Simulation summary

With one-shot HSE06 on r2SCAN+rVV10 orbitals and geometries, we obtain for a free-standing (001) film of 4 cation layers cut from polar orthorhombic (Pca21) ZrO2 (polar axis c, 1×2 cell, with 1 × (O²⁻ added on the positive face and O²⁻ taken off on the negative face) per 53 Å² cell) (remark: not checked against measurements; it may have no barrier to the lower form; only metastable; the k-mesh can miss a band edge) an ionisation energy (polarization's positive face) of 7.21 eV, an ionisation energy (polarization's negative face) of 8.08 eV, an electron affinity (polarization's positive face) of 2.80 eV, an electron affinity (polarization's negative face) of 3.67 eV and a calculated band gap (counting any surface states) of 4.4 eV. Calculations on [Ta(C5HF6O2)(OH)4] in aqueous solution (distorted octahedral, singlet, ligand bound by 2 carbonyl O; ligand, in any protonation state: hexafluoroacetylacetonate) with B3LYP-D4/C-PCM with no outer waters yield a highest harmonic wavenumber of 3824 cm-1. With r2SCAN+rVV10, we obtain for a T-phase (P42/nmc) Hf0.5Zr0.5O2 (101) film with 2 layers of metal ions and vacuum on both sides (indices defined for lattice constants 3.6, 3.6, 5.2 Å, hafnium and zirconium occupying alternate planes, nothing adsorbed) (remark: this method missed its lab check) a change from the bulk in the spacing between cation layers 1 and 2 (counted from the face with the higher vacuum level) of -3.9 %. With r2SCAN + a Boltzmann size-effect model, we obtain for MgAl2 (I41/amd, no. 141) ((111) single crystal, transport along [1-10], fully diffuse surface scattering (p = 0)) (remark: not checked against measurements; its bulk resistivity comes from a calculation that missed its lab check) a thin-film resistivity at 295 K (5 nm thick) of 13.2 μΩ cm, a thin-film resistivity at 295 K (10 nm thick) of 9.43 μΩ cm and a thin-film resistivity at 295 K (20 nm thick) of 7.36 μΩ cm. Calculations on the reaction N-H* + Si2H6 → N-SiH3* + SiH4 on amorphous Si3N4 with 4.3 NH2 and 4.3 NH per 100 Å² of surface (surface cell area 1.16 nm²) with r2SCAN+rVV10 (remark: its edge-sharing tetrahedra may be unusually reactive; one patch of a glass that a learned potential made; the slab has a lower form) yield a length of the new Si-N bond in the product of 1.72 Å. With r²SCAN, we obtain for LiTaO3 (R3c) (LiNbO3-type structure, in shear on (01-12) along [0-111], other stresses relaxed) a lowest phonon frequency (over a small supercell's wavevectors without the translations, negative if imaginary, at 17.5% shear strain) of 2.90 THz. With ωB97M(2)//PBE0-D3(BJ), we obtain for the gas-phase reaction Si(SiMe3)4 → Si(SiMe3)3 + SiMe3 a bond dissociation enthalpy at 298 K of 329.2 kJ/mol. Calculations on NH3* + Cl* → NH2* + HCl* over Mo(110) at an Cl precoverage of 5.3 per nm² (supercell area of 1.12 nm²) with rev-vdW-DF2 (remark: this method missed its lab check on clean surfaces' barriers; the clean surface's value is doubtful) yield an energy of the transition state less that on the clean surface, both relative to the gas of 0.52 eV. With HSE06 on r2SCAN geometries, we obtain for an In atom (bonded to 4 O and 1 H; to 5 O without the defect; 1.97 Å from the defect) at an O vacancy holding one H (charge +1; as H on metal; the missing O was bonded to 4 In; nearest metals In at 2.2 Å, In at 2.3 Å, In at 2.5 Å, In at 2.5 Å and Ga at 3.5 Å) in low-density amorphous structure of InGaZnO4 at 5.53 grams per cubic centimetre (remark: such values missed their lab check, which had only other elements; a learned potential made the glass) a quadrupole coupling C_Q of ¹¹⁵In of 226 MHz. With LAK on r2SCAN geometries, we obtain for an O atom (of a hydroxyl; neighbours Zn at 1.99 Å (which has 4 O), In at 2.26 Å (6 O), In at 2.47 Å (4 O); H at 0.969 Å; 0.97 Å from the defect) at interstitial H (charge -1; as a hydroxyl; nearest metals Zn at 2.2 Å, In at 2.5 Å, In at 2.6 Å, Ga at 2.7 Å and Zn at 2.7 Å) in non-crystalline In–Ga–Zn oxide with [In]:[Ga]:[Zn] = 2:2:1 (remark: such values missed their lab check; a learned potential made the glass; metals trap two of the electrons, and in HSE06 such forms are almost never as stable as charge +1; includes a lasting rearrangement of the glass) a quadrupole coupling C_Q of ¹⁷O of -6.67 MHz and a field-gradient asymmetry η of 0.47. Calculations on the fourth transition state in the aqueous cleavage of the Si-N bond of Si(NH2)3-NHCH3 (a cluster model of SiCN) by H3PO4 (3 further explicit waters, etchant at 1 mol/L, associative path; at this point: Si-N breaks) with B3LYP-D4/C-PCM yield a Si-N distance (bond to the leaving group) of 2.936 Å and a magnitude of the imaginary frequency of 109 cm-1. Calculations on the gas-phase dissociative electron attachment e⁻ + GeH3(OSiMe3) → GeH2(OSiMe3)⁻ + H with ωB97M-V//ωB97X-D3(BJ) (remark: not checked against measurements) yield a thermochemical threshold energy at 0 K of 1.49 eV. With rev-vdW-DF2, we obtain for the reaction CHCHCH* → C2H2* + CH* on Si-terminated NiSi2(111) a C-C distance in the transition state (breaking bond) of 2.38 Å, a magnitude of the transition state's imaginary frequency (rigid slab) of 316 cm-1, a net Bader charge on the adsorbate in the transition state of -2.39 e and a zero-point correction to the forward barrier of -0.12 eV. With scalar-relativistic MP2, we obtain for an isolated Rb⁰–Ba⁰ atom pair (zero of energy at infinitely separated atoms, lowest electronic state obtained) (remark: not checked against measurements) an interaction energy (1.6 Å apart) of 37.69 eV, an interaction energy (1.8 Å apart) of 20.61 eV, an interaction energy (2 Å apart) of 11.71 eV, an interaction energy (2.2 Å apart) of 6.725 eV, an interaction energy (2.4 Å apart) of 4.200 eV and an interaction energy (2.6 Å apart) of 2.866 eV. Calculations on gaseous YBr2(NH2) (name: amidodibromoyttrium) with ωB97X-D3(BJ) yield a Hirshfeld charge on the Y atom of 0.82 e, a Hirshfeld charge on each Br atom of -0.29 e and a Hirshfeld charge on the amido ligand of -0.23 e. With GGA-PBEsol, we obtain for a 2-atom Ru cluster on Ru(0001), with a full layer of H in fcc hollows (lowest-energy configuration found, surface reaction allowed) (remark: the same calculation in r2SCAN+rVV10 missed its lab check; it reacts with the surface, and a lower structure may well be missing) a binding energy per atom against isolated adatoms (positive if bound) of 0.79 eV, an energy per atom relative to the bulk metal of 2.14 eV and a binding energy per atom against free atoms (positive if bound) of 5.63 eV.